First-principles data

Formula, Symmetry, Functional, Magnetization M [μ_B/atom]
CuGa2Si2N5, Cc, DFT-r2SCAN, 0.0